DFT results

Crystal & Case & Theory & Remark & Stretched Si-Cl bond length in the TS geometry (bond breaking) [Å] & Magnitude of the imaginary frequency at the transition state in the rigid-slab approximation [cm^-1] & net atomic Bader charges summed over the adsorbate in the transition state [e] & Zero-point energy contribution to the forward activation barrier [eV] \\
\hline
splitting of surface-bound SiHCl3 into adsorbed SiHCl2 and one chlorine adatom on the silicon-terminated (10-12) face of TaSi2 precovered with 6.5 iodine atoms per square nanometer & 1.53 nm² surface supercell & rev-vdW-DF2 & the surface itself rearranges; the layer rearranges into a higher form than its reference, and a lower one may exist; the search may have missed a lower arrangement of the layer & 2.27 & 51 & -0.36 & -0.03 \\